Within r2SCAN molecular dynamics, the recoil ejection of GeCl from the surface of Cl/Ge(100) at a coverage of 3.1 nm⁻² (substrate initially bare with p(2×2) buckled dimers) (1.28 nm² cell, 0 K, one simulation of a 6.1 eV kick along the outward normal to the whole GeCl unit, which is anchored by 3 Ge-Ge bonds and whose Ge sits 2.03 Å below the top atom) is found to have a largest force drawing GeCl back toward the surface of 3.38 eV/Å, a GeCl rise at max. force of 0.940 Å, an ejection angle from the surface normal as the GeCl clears the surface of 27 degrees, an in-plane translational energy of GeCl on leaving the surface of 0.10 eV, an internal kinetic energy E$_{kin}$,int of GeCl on clearing the surface of 0.16 eV and a total kinetic energy of the slab atoms at the moment the GeCl comes clear of 0.65 eV.